an O vacancy near the interface of amorphous Al2O3 on monolayer MoS2 (6.2 Å into the amorphous Al2O3 from interface 1, total charge 0, reaction: the O vacancy + H2 → 2 H on its cations) was studied in HSE06+D3(BJ) (remark: one path at one site in one model; may include a change elsewhere in the stack; not checked against measurements), where its E_IS relative to neutral site + H2(g) equals 0.59 eV and its final-state energy relative to the isolated neutral site and gas-phase H2 equals -2.16 eV. an O vacancy near the interface of Al2O3 on In-terminated InP(001) (0.1 Å into the amorphous Al2O3 from interface 1, the upper cation-terminated (001) face of InP against Al2O3, total charge 0, reaction: the O vacancy + H2 → 2 H on its cations) was studied in HISS (remark: one path at one site in one model; not checked against measurements), where its E_IS relative to neutral site + H2(g) equals 0.73 eV and its energy of the transition state with respect to the neutral site plus free H2 equals 1.75 eV. Within HISS, a regular Si-O bond near the interface of orthorhombic HfO2(100) on amorphous SiO2 (0.6 Å into the amorphous SiO2 from interface 1, total charge 0, reaction: Si-O + H2 → Si-H + H-O) (remark: one path at one site in one model; may include a change elsewhere in the stack; not checked against measurements) is found to have an E_IS relative to neutral site + H2(g) of -0.04 eV, an energy of the transition state with respect to the neutral site plus free H2 of 2.85 eV and a final-state energy relative to the isolated neutral site and gas-phase H2 of 2.21 eV. Within r2SCAN meta-GGA, missing O atom near the interface of amorphous Hf0.5Zr0.5O2 with amorphous SiO2 (5.4 Å into the amorphous SiO2 from interface 1, total charge 0, reaction: Si-Si + H2 → Si-H + H-Si) (remark: one path at one site in one model; not checked against measurements) is found to have an E_IS relative to neutral site + H2(g) of -0.04 eV and an energy of the transition state with respect to the neutral site plus free H2 of 3.26 eV. Within r2SCAN meta-GGA, an O vacancy near the interface of HfO2/SiO2 on the (110) surface of Si (0.4 Å into the amorphous SiO2 from interface 3, the second interface of SiO2 with HfO2, total charge 0, reaction: Si-Si + H2 → Si-H + H-Si) (remark: one path at one site in one model; the reactants have a lower arrangement; not checked against measurements) is found to have an E_IS relative to neutral site + H2(g) of 0.31 eV. Within HSE06 hybrid DFT, a regular Al-O bond near the interface of Al2SiO5 on GaN(0001) (1.4 Å into the amorphous Al2SiO5 from interface 1, the Ga face, (0001), of GaN against Al2SiO5, total charge 0, reaction: Al-O + H2 → Al-H + H-O) (remark: one path at one site in one model; the bonds that change differ from those named; not checked against measurements) is found to have an E_IS relative to neutral site + H2(g) of 0.66 eV, an energy of the transition state with respect to the neutral site plus free H2 of 3.24 eV and a final-state energy relative to the isolated neutral site and gas-phase H2 of 2.62 eV. V_O near the interface of amorphous SiO2 deposited on monolayer MoS2 (3.2 Å into the amorphous SiO2 from interface 1, total charge 0, reaction: Si-Si + H2 → Si-H + H-Si) was studied in r2SCAN+rVV10 (remark: one path at one site in one model; may include a change elsewhere in the stack; not checked against measurements), where its E_IS relative to neutral site + H2(g) equals -0.11 eV, its energy of the transition state with respect to the neutral site plus free H2 equals 2.11 eV and its final-state energy relative to the isolated neutral site and gas-phase H2 equals -0.90 eV. an O vacancy in the near-interface region of SiO2 on polar-face Al0.25Ga0.75N (3.0 Å into the amorphous SiO2 from interface 1, the metal face, (0001), of Al0.25Ga0.75N against SiO2, total charge 0, reaction: Si-Si + H2 → Si-H + H-Si) was studied in r2SCAN meta-GGA (remark: one path at one site in one model; not checked against measurements), where its E_IS relative to neutral site + H2(g) equals 0.67 eV, its energy of the transition state with respect to the neutral site plus free H2 equals 1.22 eV and its final-state energy relative to the isolated neutral site and gas-phase H2 equals -0.63 eV.